Calculated properties

Pm4HgS2 (P63/mmc), (10-12) surface; r²SCAN+rVV10 (remark: perhaps lowered by a distortion); surface energy 0.96 J/m2
CaRh3Ge7 (No. 167), (01-12) surface plane; r²SCAN+rVV10; surface energy 1.41 J/m2
KNaSO4 (No. 156), (10-10) surface plane; r²SCAN+rVV10 (remark: perhaps lowered by a distortion); surface energy 0.51 J/m2
spinel CuCr2Te4; r²SCAN, from the optical spectrum; plasma energy of the free electrons 2.57 eV
Cu5O2(PO4)2 (P-1), temperature: 300; Boltzmann equation in r²SCAN+U (remark: without scattering by spins); mean lattice thermal conductivity at 300 K by the Boltzmann equation in r2SCAN+U 1.53 W/(m K); lattice thermal conductivity in its worst direction at 300 K by the Boltzmann equation in r2SCAN+U 0.97 W/(m K); ratio of the best direction's lattice thermal conductivity to the worst's at 300 K by the Boltzmann equation in r2SCAN+U 2.13
α-zinc phosphate, compare: elements; DFT (PBEsol); band gap in PBEsol 3.55 eV
V5P2N (No. 55); DFT (r2SCAN); phonon-limited resistivity at 300 K along the best direction in r2SCAN, with any correction for spin-orbit coupling 88.89 μΩ cm
LaSeS (P21/c); r²SCAN+rVV10; density 5.70 g/cm³; cohesive energy 5.47 eV/atom; states at Fermi level 0.024 per eV per atom
Y2MoO6 (No. 15); r²SCAN0 (remark: without LO-TO splitting); highest zone-center phonon 918 cm-1
AgSn4Se8 (No. 166); r²SCAN+rVV10; volume 25.9 Å³/atom
Nb3AlB8 (P6/mmm); DFT (r2SCAN); share of the positive part of the expansion at 300 K that modes with a negative Grüneisen parameter cancel, by r2SCAN 0.00 %; mean linear thermal expansion at 300 K in the full quasi-harmonic approximation by r2SCAN 7.0 10⁻⁶/K
sulvanite copper niobium sulfide; a model fitted to full electron-phonon transport (PBEsol, on bands fitted to HSE06's, with spin-orbit coupling); best power factor with holes, as a mean over directions, by a model fitted to full matrix elements 39 μW/(cm K²)
Al2BiAs (No. 122); r²SCAN+rVV10; calculated least direct gap 1.21 eV
Ra2Mn2Bi2O (No. 194); Meep, on r²SCAN+rVV10 with the gap of HSE06; wire-grid extinction ratio at 365 nm 22.6 dB; wire-grid transmittance at 365 nm 66 %
β-BaZr(PO4)2; DFT (r2SCAN); density 3.83 g/cm³; energy above competing phases 7 meV/atom; cohesive energy 6.16 eV/atom
Sc3Ti2Si3 (No. 193); DFT (r2SCAN) (remark: the magnetic order is undecided); largest atomic moment 0.68 μB; magnetisation 0.17 T; size of the spin polarisation at Fermi level 13 %; lead of parallel spins over the best other order 0.0 meV per magnetic atom
potassium tetraamidozincate (K2Zn(NH2)4) (No. 2), (11-1) surface plane; r²SCAN+rVV10; surface energy 0.28 J/m2
SrLa2Te4 (No. 122); Boltzmann equation in r²SCAN+rVV10; share of the lattice thermal conductivity that is tunnelling between modes at 300 K by the Boltzmann equation in r2SCAN 13.86 %; ratio of the best direction's lattice thermal conductivity to the worst's at 300 K by the Boltzmann equation in r2SCAN 1.06; lattice thermal conductivity in its worst direction at 300 K by the Boltzmann equation in r2SCAN 1.28 W/(m K); mean width of the phonons, as a share of their frequency, at 300 K by the Boltzmann equation in r2SCAN 1.50 %; mean lattice thermal conductivity at 300 K by the Boltzmann equation in r2SCAN 1.30 W/(m K)
Bi2SeS2 (R3m); hybrid DFT (HSE06); calculated least direct gap 1.07 eV
CuBSeS (Cc), temperature: 300, mass of: Se, mass: 32.1; Boltzmann equation in r²SCAN, with Se's mass set to 32.1; share of the lattice thermal conductivity that is tunnelling between modes at 300 K by the Boltzmann equation in r2SCAN, with one element's mass changed 2.26 %; share of the heat-carrying phonons' scattering that is by four-phonon collisions at 300 K by the Boltzmann equation in r2SCAN, with one element's mass changed 7.6 %; free path beyond which half of the heat is carried at 300 K by the Boltzmann equation in r2SCAN, with one element's mass changed 198.5 nm; lattice thermal conductivity along a at 300 K by the Boltzmann equation in r2SCAN, with one element's mass changed 8.90 W/(m K); lattice thermal conductivity along b at 300 K by the Boltzmann equation in r2SCAN, with one element's mass changed 8.56 W/(m K); lattice thermal conductivity along c at 300 K by the Boltzmann equation in r2SCAN, with one element's mass changed 9.90 W/(m K)
Tc5Si3 (No. 140), (001) surface plane; DFT (r2SCAN); work function 4.55 eV
Ca6MgAg2 (Immm); DFT (r2SCAN); root-mean-square Fermi velocity 3.27 10⁵ m/s; plasma frequency along a 2.44 eV; plasma frequency along b 3.12 eV; plasma frequency along c 2.71 eV
SbTeSe (No. 12); r²SCAN+rVV10; density 5.96 g/cm³; energy above competing phases 48 meV/atom; cohesive energy 2.82 eV/atom; states at Fermi level 0.019 per eV per atom
InSnO3 (P-31m); Boltzmann equation in r²SCAN; ratio of the best direction's lattice thermal conductivity to the worst's at 300 K by the Boltzmann equation in r2SCAN 2.49; lattice thermal conductivity in its worst direction at 300 K by the Boltzmann equation in r2SCAN 9.95 W/(m K); mean width of the phonons, as a share of their frequency, in r2SCAN at 300 K 0.9 %; mean lattice thermal conductivity at 300 K by the Boltzmann equation in r2SCAN 19.84 W/(m K)